Q: What does DFT (r2SCAN) give for amorphous Ga-Zn oxide (Ga:Zn = 2:1) (remark: a learned potential made the glass; sensitive to soft modes)?
A: The ionic part of the static dielectric constant is 7.2.

Q: What does DFT (r2SCAN) give for amorphous InGaZnO4 (remark: a learned potential made the glass; sensitive to soft modes)?
A: The ionic part of the static dielectric constant is 9.5.

Q: What does DFT (r2SCAN) give for a-InWO_x (In:W = 5:1) (remark: a learned potential made the glass; not checked against measurements; sensitive to soft modes)?
A: The ionic part of the static dielectric constant is 11.2.